Calculated properties

Task: estimate the hybrid DFT (HSE06) result for a Ta-on-Nb substitution (TaNb) in K$_{2}$NbSnO$_{6}$ [#225] (1/4 substitution) (remark: doubtful: it includes the strain energy of another functional's geometry).
Answer: substitution energy E$_{sub}$ -0.75 eV

Task: estimate the hybrid DFT (HSE06) result for the (010) surface of Ni$_{5}$In$_{3}$Sn$_{2}$ [#63] (12.7 Å slab).
Answer: electron work function 4.54 eV

Q: What does DFT (r2SCAN) give for the (010) surface of Co$_{2}$Hf$_{3}$Ge$_{4}$ [#12] (7.9 Å slab)?
A: The density of states N(E) averaged over approximately E$_{F}$ ± 0.2 eV is 0.454 states/eV per atom, the spin polarization near the Fermi level is -13.39 % and the max. atomic spin moment m$_{s}$ is 1.400 μB.

Task: estimate the DFT (PBEsol) result for a B-on-P substitution (BP) (site 1 of 2) in La$_{5}$P$_{4}$S [#12] (1/12 substitution).
Answer: density of states N(E) averaged over approximately E$_{F}$ ± 0.4 eV 0.340 states/eV per atom